DFT results

Task: estimate the revPBE result for ordered Hf0.6Zr0.4N (R-3m).
Answer: density of states within about 0.2 eV of the Fermi level 0.332 states/eV per atom

Task: estimate the PET-OMat-S (machine-learned potential) result for In1 Se3 Zr2 (P-3m1).
Answer: volume 24.7 Å³ per atom

Task: estimate the r2SCAN+rVV10 result for As1 B4 In2 N5 (Cm).
Answer: density 4.003 g/cm³, mean distance to the nearest neighbour 1.615 Å, lattice constant a 15.23 Å, lattice constant b 2.600 Å, lattice constant c 9.874 Å and β of the conventional cell 117.5 °

Task: estimate the PBEsol result for Au3 Sn1 (Pm-3m).
Answer: lowest optical phonon at the zone centre (negative if imaginary) 47.39 cm⁻¹

Task: estimate the PBEsol result for orthorhombic WP2 (remark: doubtful: it includes the strain energy of another functional's geometry).
Answer: energy of formation -0.48 eV per atom

Task: estimate the PBEsol result for Al1 Cu7 (R-3m) (under biaxial strain of -2.4% in the (11-20) plane, other dimensions fixed).
Answer: density of states within about 0.2 eV of the Fermi level 0.290 states/eV per atom, energy relative to the unstrained cell 16.79 meV/atom and mean in-plane stress, positive in tension -9.613 GPa

Task: estimate the PBEsol result for Mg2AsCl (P3m1) (+2.4% biaxial strain in the (0001) plane).
Answer: energy relative to the unstrained cell 8.101 meV/atom and mean in-plane stress, positive in tension 2.293 GPa

Q: What does AM05 give for La1 Li6 Sb4 Y1 (P2/m) (remark: doubtful: it includes the strain energy of another functional's geometry)?
A: The energy of formation is -0.85 eV per atom.

Task: estimate the PBE result for a two-dimensional structure of Cd1 F2.
Answer: lattice constant a 3.542 Å, mean distance to the nearest neighbour 2.277 Å, height between the outermost atoms 2.002 Å, shortest distance from F to its first shell of neighbours 2.277 Å and longest distance from F to its first shell of neighbours 2.277 Å

Q: What does LDA give for Nb1 O6 Pb2 Sc1 (Pmm2) (remark: doubtful: it includes the strain energy of another functional's geometry)?
A: The energy of formation is -2.60 eV per atom.

Q: What does PBE give for C1 N2 Nb1 Zr2 (P-3m1)?
A: The energy of formation is -1.25 eV per atom.

Task: estimate the PBEsol result for Pb4 S7 Se1 Zn4 (Cm).
Answer: density 6.132 g/cm³, mean distance to the nearest neighbour 2.429 Å, lattice constant a 15.54 Å, lattice constant b 7.907 Å, lattice constant c 6.143 Å and β of the conventional cell 90.19 °